Computed values

* LaIrGe3 (I4mm), (100) surface, 6.7 Å film: PBE mean nearest-neighbour distance 2.595 angstrom, film thickness (nucleus to nucleus) 4.748 angstrom, min. internuclear distance 2.391 angstrom
* ruthenium (Ru), (111) film, ca. 13 Å thick, outermost ruthenium exchanged for nickel: LDA mean nearest-neighbour distance 2.538 angstrom, thickness excluding van der Waals radii 10.40 angstrom, distance from a substituted site to the nearest host atom in the film 2.497 angstrom